Calculated properties

## CsKNa2I4 (P2/m)
r2SCAN+rVV10 results
closest Na–I contact distance: 3.21 Å
closest K–I contact distance: 3.57 Å
closest Cs–I contact distance: 3.68 Å

## monoclinic ErK$_3$O$_{12}$S$_3$ (Pc, monoclinic)
r2SCAN results
m*$_{DOS}$ (electrons): 0.65 m₀
conduction band effective density of states N$_c$ at room temperature: 1.3e+19 per cm³
energy separation to the next conduction band: 0.45 eV
hole DOS mass m$_{dh}$: 15 m₀
N$_V$ (300 K): 1.5e+21 per cm³
ΔE(VB1–VB2): 0.00 eV

## monoclinic Ir$_2$Pt$_3$Ti$_4$ (C2/m, monoclinic)
r2SCAN results
Ti 3d orbital occupancy per atom: 2.8
E$_F$-referenced center of mass of the occupied Ti 3d partial DOS: -2.48 eV
Ir 5d orbital occupancy per atom: 8.0
E$_F$-referenced center of mass of the occupied Ir 5d partial DOS: -3.28 eV
Pt 5d orbital occupancy per atom: 8.9
E$_F$-referenced center of mass of the occupied Pt 5d partial DOS: -4.11 eV

## monoclinic Li$_3$Ni$_2$O$_6$Ru (C2/m, monoclinic)
r2SCAN+U results
cell volume per atom: 9.0 Å^3/atom

## monoclinic Na$_4$Ni$_3$O$_{10}$Sb$_2$ (C2/m, monoclinic)
r2SCAN+U shifted to the HSE06 gap results
RI (long-wavelength limit): 1.84
ε$_∞$: 3.37
n at 589 nm: 1.87
birefringence in the long-wavelength limit: 0.112
589 nm birefringence: 0.123
ν$_d$: 36

## tetragonal N$_4$PTbZn$_2$ (I$\bar{4}$2m, tetragonal)
r2SCAN results
mean Bader atomic volume of terbium: 14.3 Å^3
mean Bader atomic volume of zinc: 10.1 Å^3
mean Bader atomic volume of phosphorus: 3.5 Å^3
mean Bader atomic volume of nitrogen: 13.0 Å^3

## K3CaHAs2O8 (C2/m)
r2SCAN results
ΔE(VB1–VB2): 0.04 eV

## monoclinic AgCa$_2$S$_4$Y (P2/m, monoclinic)
HSE06 results
computed VBM–CBM gap: 1.96 eV

## cubic GaNbPt (F$\bar{4}$3m, cubic)
r2SCAN results
ΔE(VB1–VB2): 0.00 eV

## FeTe2O5Br (P21/c)
r2SCAN+U+rVV10 results
effective mass of electrons at an angle of 9° to the normal of the (100) plane: 34 m₀

## Ti2VRh9 (P4/mmm)
r2SCAN results
G-modulus: 150 GPa
tensile modulus: 378 GPa
Poisson's coefficient ν: 0.26
density: 10.8 g/cm^3
bulk modulus (K): 261 GPa
A^U: 0.45

## rhombohedral Al$_2$As$_2$EuO$_7$ (R32, rhombohedral)
r2SCAN shifted to the HSE06 gap results
RI (long-wavelength limit): 1.73
ε$_∞$: 2.99
n at 589 nm: 1.77
birefringence in the long-wavelength limit: 0.058
589 nm birefringence: 0.055
ν$_d$: 19